First-principles data

GaPbBi2 [Fm-3m, #225] by rMS-RPBEl -> heat of formation 0.13 eV/atom
Ni3Zn [I4/mmm, #139] by MS1 -> average volume per atom 10.9 Å^3/atom
Ga3B4N6As [R3m, #160], at the lattice parameters of Al3B4N6As by r2SCAN -> DOS near EF (about ±0.4 eV) 0.038 states/eV per atom
Ca4Ga3Ge [Pmm2, #25] by vdW-DF2 -> DOS near EF (about ±0.2 eV) 0.636 states/eV per atom
ScPd2Ga4 [R-3m, #166], uniaxial strain ε = -1% along [11-20] by HSE06 -> calculated bandgap 0.00 eV
Ir3NiCu2 [P4mm] by BLYP -> calculated bandgap 0.00 eV
In4SeS2 [R-3m, #166] by mBEEF (remark: doubtful) -> DOS near EF (about ±0.2 eV) 0.358 states/eV per atom
LaYSiN2O2 [P3m1], on the lattice of LaYCN2O2 by HSE06 -> calculated minimum direct energy gap 2.146 eV